formula; symmetry; case; method; result
Ta4Mo3Ir intermetallic; Pmmm, no. 47; (001) slab; RPBE; DFT-RPBE adsorption energy E_ads of H -0.767 eV
Nb8Ga; Fmmm; (001) surface; RPBE; "DFT-RPBE adsorption energy E_ads of H -0.77 eV; DFT-RPBE adsorption energy E_ads of N -2.16 eV; RPBE adsorption energy difference E_ads(H) − E_ads(N) 1.388 eV"